Q: What does B3LYP-D4/C-PCM with 12 explicit outer waters give for aqueous [Mg(OH)2(H2O)4] (octahedral, singlet)?
A: The average Mg–OH bond length is 2.030 Å, the average Mg–OH₂ bond length is 2.167 Å, the mean count of donated hydrogen bonds to outer-sphere water is 9 and the mean H-bond count with outer waters (solute as acceptor) is 6.5.